With rev-vdW-DF2, we obtain for H2O2(ad) → 2 OH(ad) on Ir(111) (PF3 precoverage: 2.9 nm⁻²) (supercell area of 1.03 nm²) an O–O distance at the transition state (breaking bond) of 1.62 Å, a rigid-slab imaginary frequency at the first-order saddle point, given as a positive number of 282 cm-1, a net Bader charge on the adsorbate in the activated complex of -0.06 e and a zero-point energy contribution to the forward activation barrier of -0.03 eV.